Calculated properties

Task: estimate the rMS-RPBEl result for As(Se) (next to 1 Hf and 2 Ti) in a sheet of Hf2Se10Ti2V (5% As) (remark: doubtful).
Answer: work function φ 5.25 eV

Task: estimate the DFT (PBEsol) result for tetragonal AuCa2Cu3Ge4 [P-4m2].
Answer: N(E) within ~0.4 eV of EF 0.373 states/eV per atom

Q: What does HSE06 hybrid DFT give for the (110) surface of Hf5CN4 [I4/mmm] (9.0 Å film)?
A: The calculated bandgap energy is 0.00 eV.

Q: What does HSE06 hybrid DFT give for Sr(Rb) in tetragonal Mg2NaP2Rb [P4mm] (1 in 8) (remark: doubtful: it includes the strain energy of another functional's geometry)?
A: The substitution energy E_sub is 0.08 eV.

Q: What does r2SCAN meta-GGA give for a (010)-oriented orthorhombic NbPRu surface [Pnma] (3.7 Å film)?
A: The N(E) within ~0.2 eV of EF is 0.907 states/eV per atom.

Q: What does r2SCAN+SOC give for tetragonal Ru2Si2Zr [I4/mmm]?
A: The N(E) within ~0.2 eV of EF is 0.342 states/eV per atom.

Task: estimate the HSE06 hybrid DFT result for the (11-20) surface of AuIn4Sb [R-3m] (9.2 Å film) (remark: doubtful).
Answer: N(E) within ~0.2 eV of EF 0.278 states/eV per atom

Q: What does PET-MAD-S 1.6 (machine-learned potential) give for monoclinic As2BCs3 [C2/c]?
A: The volume per atom is 39.5 Å³/atom.